Simulation summary

DFT-HSE06 predicts that Ge substituting for Sb in In4P3Sb (P1) (1 in 4) has a calculated gap between filled and empty levels of 0.000 eV.